DFT results

a collision-limit estimate on ωB97M-V//PBE0-D3(BJ) with Lindemann falloff run on gas-phase reaction CH2CHNCH2 → CH2CNCH2 + H (remark: not checked against measurements) finished: log10(k_max / s⁻¹) at 300 °C in 100 Pa N2, with k_max an upper bound on the rate constant = -19.0